Simulation summary

## Pb2AlTaO6 (space group Pmm2)
MS-PBEl results
direction-averaged hole mass m_h (harmonic mean): 0.476 m0

## Ga8TeSe7 (space group P3m1)
r2SCAN+D3(BJ) results
direction-averaged hole mass m_h (harmonic mean): 0.284 m0

## LiBeP (space group #129), +1.5% [001] uniaxial strain
PBEsol+D3(BJ) results
direction-averaged hole mass m_h (harmonic mean): 0.345 m0
strain energy: 0.949 meV per atom
uniaxial stress (tension positive): 1.832 GPa

## ZnGa2STe2Se (space group #1)
r²SCAN results
remark: doubtful
direction-averaged hole mass m_h (harmonic mean): 0.288 m0

## Mg2SnPbPAs3 (space group P1)
GGA-PBEsol results
remark: doubtful: the gap is so narrow that the bands may be inverted
direction-averaged hole mass m_h (harmonic mean): 0.088 m0

## Al2Sc3N5 (space group #12)
r²SCAN results
direction-averaged hole mass m_h (harmonic mean): 0.444 m0

## YSeF (space group #129)
r²SCAN results
direction-averaged hole mass m_h (harmonic mean): 0.458 m0

## Ag2AuTeSe3Br (space group #8)
SCAN results
remark: doubtful
direction-averaged hole mass m_h (harmonic mean): 0.241 m0